Calculated properties

Q: What does HSE06 give for a neutral Ti-site vacancy in rhombohedral TiTaCo<sub>3</sub>Cu (space group R3m, no. 160) (periodic cell with 24 atoms)?
A: The near-Fermi-level density of states (DOS, window half-width ≈ 0.4 eV) is 0.520 states/eV per atom, the DOS spin polarization near E<sub>F</sub> is 3.28 %, the total spin moment per cell is 13.98 μB and the maximum spin magnetic moment on a single atom is 1.964 μB.

Q: What does MACE-MPA-0 (machine-learned potential) give for the (100) facet of monoclinic Au<sub>5</sub>Ag<sub>2</sub> (space group C2/c, no. 15) (12.8-Å-thick slab)?
A: The surface energy σ is 0.87 J/m².

Task: estimate the r²SCAN result for a Ta substitutional on Hf in monoclinic HfMn<sub>2</sub>Ga<sub>5</sub> (space group C2/m, no. 12) (substitution level 1/4).
Answer: lattice parameter along the a axis 5.538 Å, lattice constant b 5.535 Å, lattice constant c 8.336 Å, ⟨d⟩ from the doped site to its 12 NNs 2.844 Å and lattice volume change on a per-atom basis -1.003 %

Task: estimate the HSEsol result for an Au substitutional on Ag in tetragonal PtAgCu<sub>6</sub> (space group P4/mmm, no. 123) (substitution level 1/4).
Answer: near-Fermi-level density of states (DOS, window half-width ≈ 0.4 eV) 0.179 states/eV per atom